Compound  Space group  System  Theory  Remark  Result  experiment
tetragonal HfAu4  I4/m  ε_[001] = +1%, uniaxial  MS1  -  electronic DOS in a window of about ±0.2 eV centered on the Fermi energy 0.253 states/eV per atom; E_strained − E_unstrained 0.374 meV per atom; applied uniaxial stress (σ > 0 for tension) 0.716 GPa  -
tetragonal CsKNaLuF6  I-4  -  HISS+SOC  -  effective mass of electrons 0.51 m0  -
cubic Ti3Zn  Pm-3n  -  HISS  -  longitudinal sound velocity vl (polycrystalline) 6.585 km/s; transverse acoustic velocity vT in polycrystalline form 3.855 km/s; θD from the mean sound velocity 504.9 K  -
ScZr2Mg  I-4m2  -  PBEsol  -  bulk resistivity × MFP, directional mean 13.66 10⁻¹⁶ Ω m²; ρλ figure of merit for basal-plane transport 12.23 10⁻¹⁶ Ω m²; ρ0λ along c 17.83 10⁻¹⁶ Ω m²; VRH Poisson's ratio 0.281; longitudinal sound velocity vl (polycrystalline) 5.086 km/s; transverse acoustic velocity vT in polycrystalline form 2.805 km/s  -
tetragonal Ag8Al  I4/mmm  under biaxial strain of +3% in the (110) plane, other dimensions fixed  r2SCAN  -  mean nearest-neighbour (NN) spacing 2.885 Å; shortest Al–neighbor distance in the first coordination shell 2.896 Å; longest Al bond length in the first coordination shell 2.956 Å  -
Sr3Zn3BiAs2H3  R3  at 2.5 GPa  r2SCAN  without LO-TO splitting  highest-frequency Γ mode without LO–TO splitting 1295 1/cm  -
Sc2Cu2S2TeSe  Cm  -  MACE-MPA-0 (machine-learned potential)  -  lowest optical phonon frequency at Γ (imaginary shown as negative) 67.41 1/cm  -
trigonal Cd2HgSTe2  P3m1  -  HSE06  -  calculated bandgap 0.43 eV  -
BaAl2S4  Ama2  -  PBEsol  without LO-TO splitting  highest-frequency Γ mode without LO–TO splitting 480 1/cm  -
orthorhombic LaSbS2F2  Pmn21  (001) biaxial strain, ε = +1.5%  PBEsol  -  lowest optical phonon frequency at Γ (imaginary shown as negative) -53.43 1/cm; one-third of the trace of the high-frequency dielectric tensor 7.084; polarization-averaged long-wavelength refractive index 2.662  -
triclinic InGa3S4Te2  P1  -  PBEsol  -  longitudinal sound velocity vl (polycrystalline) 3.301 km/s; transverse acoustic velocity vT in polycrystalline form 1.912 km/s; θD from the mean sound velocity 212.9 K  -
10H-SiC  P3m1  +1% strain along [0001], no Poisson relaxation  PBEsol  -  ε(0) 10.7  unstrained SiC (phase not stated): static permittivity 9.72 (300 K)
WMo2C3  Cm  -  PBEsol  -  longitudinal sound velocity vl (polycrystalline) 8.168 km/s; transverse acoustic velocity vT in polycrystalline form 4.918 km/s; θD from the mean sound velocity 746.6 K  -
orthorhombic AlB2P2As  Imm2  -  PBEsol+D3  doubtful: it includes the strain energy of another functional's geometry  E_f -0.20 eV atom⁻¹  -
orthorhombic Sn4GePb3  Pmm2  -  PBEsol  -  θD from the mean sound velocity 154.1 K  -
trigonal ScGa4AlN6  P3m1  -  PBEsol  -  θD from the mean sound velocity 535.8 K  -
trigonal CaScCu2Ga2  P-3m1  -  HSE06  -  C33 100.9 GPa; C44 31.51 GPa; VRH Poisson's ratio 0.214; longitudinal sound velocity vl (polycrystalline) 4.984 km/s; transverse acoustic velocity vT in polycrystalline form 3.005 km/s; θD from the mean sound velocity 371.2 K  -
monoclinic In2Al2SSe3  Cm  -  PET-OMat-S+D3(BJ) (machine-learned potential)  -  E_f -0.64 eV atom⁻¹  -
Mg2In3GaO8  R-3m  on the lattice of Cd2In3GaO8  HISS  -  calculated smallest direct gap 4.064 eV  -
tetragonal SnGe2SiS8  P-4  -  HSE06  doubtful  hole conductivity effective mass (directional harmonic mean) 0.726 m0  -
tetragonal ScRhAu2  P4/mmm  -  AM05  -  bulk elastic modulus 178 GPa  -
orthorhombic SbF3  Cmcm  -  HSE06+D3  -  lowest optical phonon frequency at Γ (imaginary shown as negative) -170.7 1/cm  -
cubic Au3TaTe4  P-43m  -  PBEsol  -  C44 15.76 GPa; VRH Poisson's ratio 0.264; longitudinal sound velocity vl (polycrystalline) 2.426 km/s; transverse acoustic velocity vT in polycrystalline form 1.375 km/s; θD from the mean sound velocity 146.9 K  -
tetragonal Rh2PtInB  P4/mmm  -  PBEsol  doubtful: the average over energy may be far from the value at the Fermi level itself, and can even change the other way  electronic DOS in a window of about ±0.2 eV centered on the Fermi energy 0.184 states/eV per atom  -
MnCo  Pm-3m  -  HISS  doubtful; without LO-TO splitting  highest-frequency Γ mode without LO–TO splitting 231 1/cm  -
tetragonal Ba2AuTlO4  P4/mmm  -  PBEsol  -  E_f -1.61 eV atom⁻¹  -
cubic Mg6In2N  Fm-3m  -  WC  -  mean atomic volume 19.1 A^3/atom  -
rhombohedral BeCdSSe  R3m  -  PET-MAD-S 1.6 (machine-learned potential)  without LO-TO splitting  highest-frequency Γ mode without LO–TO splitting 529 1/cm  -
cubic La4O  Pm-3m  (110) biaxial strain, ε = -1.6%  r2SCAN+D4  -  calculated bandgap 0.00 eV  -
monoclinic Tl3TeBr  C2/m  (100) biaxial strain, ε = -3%  SevenNet-l3i5 (machine-learned potential)  -  lowest optical phonon frequency at Γ (imaginary shown as negative) 14.67 1/cm  -
tetragonal MgHg2Zn2Se5  I-4m2  -  LDA  -  effective mass of electrons 0.04 m0  -
orthorhombic LaCo4Ga  Cmmm  -  r2SCAN  -  magnetization M 1.05 μB per atom  -